Computed values

Within GW (G0W0 from PBE), Hf2RuIr intermetallic [#225] is found to have a theoretical band gap of 0.0 eV.
TiMg2SiN4 [#31] was studied in PBEsol, where its volume per atom equals 11 A^3/atom.
Within MACE-MPA-0+D3(BJ) (machine-learned potential), sodium lithium rhodium telluride (NaLi2Rh3Te6) [#148] is found to have a C44 of 33.17 GPa, a ν (Hill average) of 0.321, a speed of sound (longitudinal, polycrystalline) of 3.747 km/s, a S-wave velocity of the polycrystalline material of 1.925 km/s and a Debye characteristic temperature from elastic data of 229.5 K.
strontium rhodium phosphide (Sr4Rh3P) [#25] was studied in PBEsol, where its formation energy per atom equals -0.4 eV atom⁻¹.